Simulation summary

crystal	symmetry	case	method	remark	result
Si2P2S	#36	-	GLLB-SC	-	harmonic mean of the directional hole effective masses 0.470 m0
Si2N2O	-	thin (010)-oriented layer, thickness of about 8 Å, with substitution of the outermost N by As	GGA-PBEsol	-	IP 4.9 eV
ordered InP0.5Sb0.5	#166	-	MACE-MPA-0 (machine-learned potential)	-	Voigt–Reuss–Hill shear modulus 21.92 GPa; VRH Young's modulus 58.03 GPa; elastic stiffness coefficient c11 86.12 GPa; elastic stiffness coefficient c12 41.40 GPa; elastic stiffness coefficient c13 42.73 GPa; elastic stiffness coefficient c33 69.80 GPa
AlGa2As3	#44	bismuth-for-arsenic substitution (next to 1 Al and 3 Ga), doped at 1 in 15, biaxially strained by +0.75% in the (001) plane	r²SCAN	doubtful: it includes the strain energy of another functional's geometry	ΔE_sub 1.3 eV
Li2HCl	#166	(11-20) slab, 15.0 Å thin film	GGA-PBEsol	-	calculated VBM–CBM gap 3.7 eV
D019 Co3Nb	-	tungsten-for-niobium substitution, 1 out of 6	SevenNet-l3i5 (machine-learned potential)	-	ΔE_sub 0.2 eV
Ir3Pt	P63/mmc	(0001) surface, 6.7 Å film	LDA	-	calculated VBM–CBM gap 0.0 eV
ordered HfTe0.5Se1.5	#164	two-dimensional (2D) nanosheet, number of layers: 1	r²SCAN+rVV10	-	electron affinity 5.1 eV